First-principles data

Formula	Case	Method	Remark	Result
F on O's site in amorphous InGaZnO4 of low density (5.24 g/cm³)	-	HSE06	a learned potential made the glass; not checked against measurements	standard deviation over sites of the reaction energy of filling the O vacancy (from ½F2, charge 0 when empty and +1 when filled, Fermi level at the conduction band minimum) 0.41 eV; standard deviation over sites of the reaction energy of filling the O vacancy (from ½F2, charge +2 when empty and +1 when filled, Fermi level at the conduction band minimum) 0.58 eV
SiO2(101) (α-cristobalite) with 4.9 F nm⁻²	ligand transfer F* + AlCl3 → Cl* + AlFCl2, which hands Cl to a top Si atom (originally bonded to 3 O and 1 F), surface unit cell of 1.63 nm²	transition-state theory on ωB97M-V//r²SCAN+rVV10	r2SCAN+rVV10 missed its lab check on barriers; a higher saddle may lie on the way; the products lie above the transition state	log10 of the rate of crossing the barrier in s⁻¹ (from the gas at 1 Torr, per free site, 150 °C) -2.6; log10 of the rate of crossing the barrier in s⁻¹ (from the gas at 1 Torr, per free site, 250 °C) -1.9; log10 of the rate of crossing the barrier in s⁻¹ (from the gas at 1 Torr, per free site, 350 °C) -1.5; log10 of the rate constant of crossing the barrier in s⁻¹ (from the adsorbed state, 150 °C) 1.3; log10 of the rate constant of crossing the barrier in s⁻¹ (from the adsorbed state, 250 °C) 3.3; log10 of the rate constant of crossing the barrier in s⁻¹ (from the adsorbed state, 350 °C) 4.7